Simulation summary

PtAgTlH6 [P312, trigonal] by DFT-r2SCAN => computed bandgap 1.04 eV
Au3Al2 [Pnma, orthorhombic] by DFT-r2SCAN => lightness in the CIE L*a*b* color space 86, CIELAB red-green coordinate a* 0.00, CIELAB b* 1, metric chroma C*ab 1
CrTiF6 [P-1] by r2SCAN+U => E_f -3.37 eV per atom
LaRhPtIn2 [P4/nmm, tetragonal] by DFT-r2SCAN => computed bandgap 0.00 eV
ScHfGa6 [P4/mmm] by DFT-r2SCAN => shear modulus μ 34.9 GPa, elastic modulus 93.3 GPa, transverse contraction ratio 0.34, D_calc 7.92 g cm⁻³, inverse volume compressibility 94.5 GPa, AU 0.17
C2H9AsN4O4S [P-1, triclinic] by DFT-HSE06 => computed direct band gap 4.60 eV, computed E_gap with SO coupling 4.52 eV
LaAuInGa [F-43m, cubic] by DFT-r2SCAN => ε1 at 633 nm -14, ε″(633 nm) 16
LiSiB6 [Cmce] by DFT-r2SCAN => C11 371 GPa, C12 55.5 GPa, C13 52.5 GPa, C22 367 GPa, C23 46.8 GPa, C33 478 GPa
Pd9Ge2Bi [P4/mmm, tetragonal] by DFT-r2SCAN => ⟨V_Bader⟩(Pd) 15.7 Å3, ⟨V_Bader⟩(Ge) 13.8 Å3, ⟨V_Bader⟩(Bi) 18.4 Å3
Er4RhIn [F-43m] by DFT-r2SCAN => Im ε_inter at ħω = 3 eV 13, Im ε_inter at ħω = 5 eV 7.9
BaCuZn4 [C2/m] by DFT-r2SCAN => principal component of the electric field gradient at the barium site 14.1 ×10²¹ V/m², Ba-site field-gradient asymmetry parameter 0.45, size of the Ba NMR quadrupolar coupling CQ 80.3 MHz, highest ν_NQR(Ba) 41.5 MHz, principal component of the electric field gradient at the copper site -0.63 ×10²¹ V/m², Cu-site field-gradient asymmetry parameter 0.63
CaMnPa2O8 [Cmmm, orthorhombic] by DFT-r2SCAN => hole effective mass along the a axis 0.52 m0, mh* along c 3.9 m0, hole effective mass along the b axis 28 m0
Sc2ZrCo [Imm2, orthorhombic] by DFT-r2SCAN => size of the Co NMR quadrupolar coupling CQ 37.8 MHz, highest ν_NQR(Co) 8.05 MHz
C3H7N2O4PS [P21/c, monoclinic] by r2SCAN+rVV10 => E(VB) − E(VB−1) 0.00 eV
FrSnSb [P63mc, hexagonal] by r2SCAN shifted to the HSE06 gap+SOC => n(E ⊥ c) at 589 nm 3.92, refractive index n in the crystallographic c direction at λ = 589 nm 3.12
Rb5AuO [C2/c, monoclinic] by DFT-r2SCAN => n(Rb 4p) per atom summed over filled states 6.0, rubidium 4p band centre (filled states only, Fermi level at zero) -12.87 eV, n(Au 5d) per atom summed over filled states 9.9, gold 5d band centre (filled states only, Fermi level at zero) -3.96 eV, n(O 2p) per atom summed over filled states 5.3, oxygen 2p band centre (filled states only, Fermi level at zero) -1.65 eV